Computed values

crystal & symmetry & case & theory & result \\
\hline
Li₂Bi₂ZrO₄Se₂ & I4/mmm & - & r²SCAN+D3(BJ) & effective mass of electrons 0.30 m_0 \\
V₂WFe & Fm-3m & - & BLYP & lowest zone-center optical phonon frequency (negative if imaginary) 187.5 1/cm \\
CoPt2 & I4/mmm & -1% biaxial strain in the (001) plane & DFT (r2SCAN) & theoretical band gap 0.00 eV \\
Sc3Ag2In & P4/mmm & on the lattice of Sc3Zn2In & BEEF-vdW & density of states within about 0.2 eV of the Fermi energy 0.940 states/eV per atom \\
ScAl₃B₂N₆ & P3m1 & at 10 GPa & DFT (PBEsol) & effective mass of electrons 0.93 m_0 \\
Ca₂OPo & P4/nmm & - & PET-MAD-S 1.6 (machine-learned potential) & average volume per atom 23.7 Å3/atom \\
InSbF₆ & C2/m & -3% uniaxial strain along [100] & DFT (PBEsol) & elastic strain energy 1.704 meV/atom; σ_uniaxial (tensile > 0) -0.529 GPa \\
CoPtV₂Si₄ & Pm & - & DFT (LDA) & magnetic moment 0.00 μB/atom \\